Simulation summary

PBEsol run on Ir(111), with a quarter layer of O in fcc hollows (2×2), band of the antisymmetric Ru-C stretch of CH bonded to two C and Ru (4 modes per cell) at the reacting site after the step RuCp2 → C10H9Ru* + H* (RuCp2 dissociates at a C-H bond of a ring), 1.0 nm² cell (remark: the product may have lower forms) finished: average bond length for the stretching mode = 2.178 Å
PBEsol run on otherwise H-terminated Si(001)-2×1, band of the antisymmetric Ge-H stretch of GeH2 bonded to two Ge (one mode per cell) at the reacting site after the step Ge2H6(g) → Ge2H5* + H* (at the two atoms of one dimer (bare Si and bare Ge)), cell area 2.4 nm² (remark: the product may have lower forms) finished: average bond length for the stretching mode = 1.540 Å
r2SCAN+rVV10 run on β-phase Si₃N₄ (0001) surface with areal densities of 6.0 NH₂/nm² and 6.0 NH/nm², band of the antisymmetric N-H stretch of NH2 bonded to Hf (the lower in wavenumber of 2 such; one mode per cell) at the reacting site before the step N-HfCl(NH2)2* + NH3 → N-Hf(NH2)3* + HCl (earlier: HfCl4 binds at N-H and loses Cl as HCl, then NH3 replaces the grafted group's Cl with NH2, releasing HCl (twice)), cell area 1.5 nm² finished: average bond length for the stretching mode = 1.019 Å, longitudinal interatomic force constant (Cartesian IFC) of the bond = 39.7 eV/Å²
PBEsol run on hydroxylated monoclinic HfO₂(-111) with terminal and bridging OH densities of 2.3 and 2.3 nm⁻² respectively, band of the O-H stretch of weakly hydrogen-bonded OH bonded to Hf (one mode per cell) at the reacting site after the step O-H* + RuCp2 → O-Ru(C5H5)* + CpH, cell area 1.3 nm² (remark: the product may have lower forms) finished: average bond length for the stretching mode = 0.977 Å
PBEsol run on α-cristobalite SiO2(101) with 4.9 single silanols per nm², band of the symmetric C-H stretch of CH3 bonded to C (3 modes per cell) at the reacting site after the step O-HfCl3* + tBuOH → O-HfCl2(OtBu)* + HCl (earlier: HfCl4 binds at O-H and loses Cl as HCl), 1.6 nm² cell (remark: the product may have lower forms) finished: average bond length for the stretching mode = 1.104 Å
r2SCAN+rVV10 run on Ru(0001), with a quarter layer of O in hcp hollows (2×2), band of the C-C stretch of CH bonded to two C and Ru (mixed with the bend of CH bonded to two C and two Ru; bend of CH bonded to two C and Ru; the 2nd highest in wavenumber of 3 such; one mode per cell) at the reacting site after the step RuCp2 → C10H9Ru* + H* (RuCp2 dissociates at a C-H bond of a ring), cell area 1.0 nm² (remark: the product may have lower forms) finished: average bond length for the stretching mode = 1.431 Å, longitudinal interatomic force constant (Cartesian IFC) of the bond = 26.9 eV/Å², share of the assigned vibration in the band = 55 %
r2SCAN+rVV10 run on hydroxylated α-Al2O3(0001), with 15.3 bridging OH per nm², band of the O-H stretch of weakly hydrogen-bonded OH bonded to two Al (the higher in wavenumber of 2 such; one mode per cell) at the reacting site after the step O-SiMe3* + Al2Me6 → O-Al2Me5* + SiMe4 (earlier: SiMe3(NMe2) binds at O-H and loses NMe2 as HNMe2), 1.4 nm² cell (remark: the product may have lower forms) finished: average bond length for the stretching mode = 0.957 Å, longitudinal interatomic force constant (Cartesian IFC) of the bond = 50.6 eV/Å², H-bond length d(H···C) = 2.27 Å
rev-vdW-DF2 run on dimerized 2×1 (100) surface of Si₀.₅Ge₀.₅ with one hydrogen atom chemisorbed on each dimer atom, band of the symmetric Hf-N stretch of N bonded to two C and Hf (mixed with the rock of CH3 bonded to N; symmetric N-C stretch of CH3 bonded to N; one mode per cell) at the reacting site after the step Si-H* + Hf(NMe2)4 → Si-Hf(NMe2)3* + HNMe2, cell area 1.2 nm² (remark: one random arrangement of the alloy; the product may have lower forms) finished: average bond length for the stretching mode = 2.020 Å
rev-vdW-DF2 run on hydroxylated (001)-oriented monoclinic ZrO₂ surface with 7.5 × 10¹⁴ bridging OH/cm², band of the O-H stretch of hydrogen-bonded OH bonded to two Zr (the lower in wavenumber of 2 such; one mode per cell) at the reacting site after the step O-H* + MoO2Cl2 → O-MoO2Cl* + HCl, cell area 1.1 nm² (remark: the product may have lower forms) finished: average bond length for the stretching mode = 1.009 Å
r2SCAN+rVV10 run on adsorbate-free amorphous InGaZnO₄, band of the antisymmetric C-H stretch of CH3 bonded to two Zn (the higher in wavenumber of 2 such; one mode per cell) at the reacting site after the step AlMe2* → AlMe* + Me* (earlier: AlMe3 monomer dissociates at its bond to Me), cell area 1.2 nm² (remark: one small patch, and a learned potential made the glass; the product may have lower forms) finished: average bond length for the stretching mode = 1.094 Å, longitudinal interatomic force constant (Cartesian IFC) of the bond = 30.3 eV/Å²